When a neutral Zr-site vacancy (next to 4 S and 2 Se) in a sheet of Zr3S2Se4 (supercell size: 27 atoms) is calculated with r²SCAN, the calculated maximum bandgap in the neighbourhood of the Fermi energy is 1.698 eV and the calculated E_LUMO − E_HOMO is 1.698 eV.
When Mo at the Ni position in L12 MnNi3 (Pm-3m, no. 221) (doped with 8.33% molybdenum) is calculated with r²SCAN (remark: doubtful: the average over energy may be far from the value at the Fermi level itself, and can even change the other way), the electronic DOS in a window of about ±0.4 eV centered on the Fermi energy is 0.646 states/eV per atom and the spin polarisation near the Fermi level is -36.25 %.
We ran GGA-PBEsol on a neutral Ti-site vacancy (site 1 of 2) in ordered Sr0.5Ca0.5TiN2 (P4mm, no. 99) (supercell size: 32 atoms) (remark: doubtful: the moment doesn't fit the electron count, so bands are partly filled on this k-mesh) and found that its calculated maximum bandgap in the neighbourhood of the Fermi energy is 0.557 eV and its calculated E_LUMO − E_HOMO is 0.000 eV.
We ran GGA-PBEsol on Bi substituting for Ni in L12 Ni3Fe (Pm-3m) (1 in 24) (remark: doubtful) and found that its net spin magnetic moment per cell is 36.86 μ_B.
When the (10-10) surface of Pt3Cu (R-3m) (5.5 Å film) is calculated with HSE, the electronic DOS in a window of about ±0.2 eV centered on the Fermi energy is 0.794 states/eV per atom.
When MgVN2 (10-10) (R-3m, no. 166) (film 5.0 angstroms in thickness) is calculated with PBEsol+DMFT, the maximum PM-phase persistent d-shell moment is 1.142 μ_B and the largest equal-time local magnetic moment of any d shell is 1.871 μ_B.
When SrPdSb (I41md, no. 109) is calculated with SevenNet-l3i5 (machine-learned potential), the V/N is 27.5 Å^3/atom.
When CoNiAl6 (11-20) (R3m, no. 160) (film 4.1 angstroms in thickness) is calculated with GGA-PBEsol, the magnetization M is 0.21 μB per atom.
When a (001)-oriented film of Mg5TiIr6 (parent-cubic {110} orientation, thickness of about 13 Å, with replacement of the outermost magnesium by zinc) is calculated with r²SCAN, the electronic DOS in a window of about ±0.2 eV centered on the Fermi energy is 0.398 states/eV per atom.
We ran optPBE-vdW on Mn2Fe3PtNi2 (Pm, no. 6) and found that its electronic DOS in a window of about ±0.4 eV centered on the Fermi energy is 1.101 states/eV per atom, its spin polarisation near the Fermi level is -27.79 % and its largest local magnetic moment (spin contribution) is 3.320 μ_B.
We ran r²SCAN on Ca3Ag2F8 (100) (P2/m, no. 10) (film 13.3 angstroms in thickness) and found that its calculated Eg is 2.32 eV.
When Cu at the vanadium position in L12 VRh3 (substitution level 1/8) is calculated with PET-OMat-S (machine-learned potential), the substitution energy E_sub is 1.67 eV.
We ran DFT-LDA on Bi at the As position (site 1 of 2) in Ca8As5Se (I-4, no. 82) (substitution level 1/10) (remark: doubtful: it includes the strain energy of another functional's geometry) and found that its substitution energy E_sub is 0.96 eV.
We ran GGA-PBEsol on Sc7Co2Se2 (Imm2) and found that its elastic Debye temperature θD is 375.1 K.
When a neutral Rh-site vacancy in RhPtNi2Ge2 (P4mm, no. 99) (24-atom cell, chemical potentials of the pure elements) is calculated with DFT-LDA (remark: doubtful: it includes the strain energy of another functional's geometry), the energy of formation is 1.10 eV.
When ordered Ta0.125Nb0.875 (100) (I4/mmm, no. 139) (film 9.2 angstroms in thickness) is calculated with HSE, the electronic DOS in a window of about ±0.2 eV centered on the Fermi energy is 1.078 states/eV per atom.